Calculated properties

In the lab, bulk MoB (β, Cmcm) shows a band gap of 0 eV (metallic, no gap).
Task: estimate the HSE06 hybrid DFT result for the (100) face of β-MoB (film thickness 9.4 Å).
Answer: calculated energy gap 0.00 eV

Q: What does HSE06 hybrid DFT give for the (10-11) face of rhombohedral CuAg4 (R-3m) (film thickness 9.8 Å)?
A: The calculated energy gap is 0.00 eV.

Task: estimate the HSE06 hybrid DFT result for monoclinic Sn2SrRb2S4 (C2/m).
Answer: calculated energy gap 1.35 eV

Task: estimate the WC result for the (110) face of tetragonal Pd5Hf3 (P4/mmm) (film thickness 4.8 Å).
Answer: calculated energy gap 0.00 eV